HSE06 on r²SCAN geometries run on amorphous In-Ga-Zn oxide (In:Ga:Zn = 1:2:1), Zn atom (bonded to 4 O; 3.38 Å from the defect) at an O vacancy holding two H (charge 0; as two H on metals; the missing O was bonded to 1 In, 1 Ga and 1 Zn; nearest metals Zn at 1.8 Å, Ga at 2.1 Å, In at 2.6 Å, Ga at 3.1 Å and Ga at 3.2 Å) (remark: such values missed their lab check; a learned potential made the glass) finished: C_Q(⁶⁷Zn) = 44.3 MHz
r²SCAN+rVV10 run on a shorted capacitor of polar (Pca21) Hf0.5Zr0.5O2 (001) between W(110) electrodes, 8 cation planes thick, ordered alloy, bcc W strained to fit the film, abrupt single-domain model, polarization counted from cubic fluorite, with Ti in place of the metal of the electrode's first plane at its top interface, at the bottom electrode (remark: this method missed its lab check; a band edge is near the Fermi level in r2SCAN+rVV10, so carriers may spill into the film; includes any change in the interface's bonding) finished: effective interfacial screening length = -0.058 Å
r²SCAN+rVV10 run on H/Si(111) at a coverage of one H on every top-layer Si atom, etch step (*Si)GeH2(OH) + H(g) → *Si• + GeH3(OH)(g) (H• breaking the last Ge-Si back bond, from the Ge side), 1.15 nm² supercell (remark: its k-points omit Γ, so the gap may be too wide) finished: position of the slab's highest filled level prior to reaction, with the vacuum level set to zero = -5.33 eV, E_LUMO − E_vac of the slab before reaction = -3.90 eV, slab HOMO energy vs. vacuum after reaction, with any gas-phase product removed = -5.06 eV
r²SCAN on r²SCAN+rVV10 geometries run on uncovered (110) face of copper, Mo atom (in ClMoO2; bonded to 2 O and Cl, and to 2 Cu of the surface) of the adsorbed product of the step MoO2Cl2 → MoO2Cl* + Cl*, at a coverage of 0.93/nm² (remark: not fully relaxed in its magnetic state; the product may have lower forms) finished: Bader charge on Mo in the ground state = 1.68 e, Bader atomic charge q(Mo) in the core-hole final state, hole charge counted = 1.28 e, ΔN_Bader of the adsorbate (core-hole state minus ground state, overestimates charge transfer) = 1.16